DFT results

PBEsol run on Ti2Cr2CN3 (space group Cmmm), 1 + 1 superlattice finished: magnetic moment per atom = 0.4 μB per atom
rSCAN run on MgCuCo2N (space group P4/mmm), 2 + 2 superlattice finished: magnetic moment per atom = 0.6 μB per atom
RPBE run on Ni finished: magnetic moment per atom = 0.6 μB per atom [experiment: saturation moment per atom 0.61 μB (fcc, 0 K)]
PBE run on VTeSe, sheet, two layers, parallel, Se over Te finished: magnetic moment per atom = 0.3 μB per atom
PBE run on HfCrCN (space group P3m1) (remark: not the ground state) finished: magnetic moment per atom = 0.5 μB per atom
LDA run on ThCr2Si2-type SrCo2P2 finished: magnetic moment per atom = 0.1 μB per atom
PBE run on CoNi2Cu (space group P3m1) finished: magnetic moment per atom = 0.7 μB per atom
LDA run on Mn2Fe2Pt2CoNi (space group Pm), 1 + 1 superlattice finished: magnetic moment per atom = 1.7 μB per atom
LDA run on VGeSe4 (space group P-3m1), 1 + 1 superlattice finished: magnetic moment per atom = 0.1 μB per atom
PBE run on CoPtNi2Cu2 (space group P3m1), 1 + 1 superlattice finished: magnetic moment per atom = 0.5 μB per atom
LDA run on RuIrCo (space group P3m1) (remark: doubtful) finished: magnetic moment per atom = 0.3 μB per atom
PW91 run on AlInMnNi (space group P4mm), 1 + 1 superlattice finished: magnetic moment per atom = 0.7 μB per atom
LDA run on PdCoSi2 (space group Pmmn) finished: magnetic moment per atom = 0.1 μB per atom
LDA run on Cr2Se2Te, isolated sheet finished: magnetic moment per atom = 1.2 μB per atom
r2SCAN run on TiCrNi2Sb2 (space group R3m) finished: magnetic moment per atom = 0.7 μB per atom
AM05 run on FePtNi2 (space group Pmm2) finished: magnetic moment per atom = 1.2 μB per atom
PBEsol run on MnCrRhCo (space group P4/nmm), 1 + 1 superlattice finished: magnetic moment per atom = 1.7 μB per atom
PBE+U run on BaSrMn2O6 (space group P-3m1), 2 + 2 superlattice (remark: not the ground state) finished: magnetic moment per atom = 0.6 μB per atom
PBE run on FeCo2Ni (space group P4/mmm) finished: magnetic moment per atom = 1.6 μB per atom
vdW-DF2 run on MnCoPt2Pd2Ni2 (space group Pmmm), 2 + 2 superlattice finished: magnetic moment per atom = 1.0 μB per atom
r2SCAN run on RuPtIr2Co2 (space group Pm), 1 + 1 superlattice finished: magnetic moment per atom = 0.7 μB per atom
TPSS run on K2Cu2MnCdS4 (space group P-4m2), 1 + 1 superlattice finished: magnetic moment per atom = 0.5 μB per atom
LDA (VWN) run on VTe2, isolated sheet, two layers, turned 180°, Te over a deeper Te finished: magnetic moment per atom = 0.0 μB per atom
optB86b-vdW run on RuCo4 (space group C2/m) finished: magnetic moment per atom = 0.9 μB per atom
PBEsol run on Fe2Pt4CuNi (space group P4/mmm), 1 + 1 superlattice (remark: not the ground state) finished: magnetic moment per atom = 1.1 μB per atom
RPBE run on Cs2V2I3Br3 (space group P-3m1), 2 + 2 superlattice (remark: not the ground state) finished: magnetic moment per atom = 0.6 μB per atom
PBE run on Co3Si2 (space group P-6m2) finished: magnetic moment per atom = 0.3 μB per atom
LDA run on FeBr2, sheet, two layers, parallel, Br over a deeper Br finished: magnetic moment per atom = 1.3 μB per atom
LDA run on CoRhNi2Cu2 (space group P3m1), 1 + 1 superlattice finished: magnetic moment per atom = 0.5 μB per atom
SCAN run on Li2VSeS (space group Cmm2), 2 + 2 superlattice finished: magnetic moment per atom = 0.5 μB per atom
PBE+D3(BJ) run on MnBi2Te4, sheet, two layers, parallel, Te over Bi finished: magnetic moment per atom = 0.7 μB per atom
optB86b-vdW run on VSe2 (space group P-3m1) (remark: not the ground state) finished: magnetic moment per atom = 0.1 μB per atom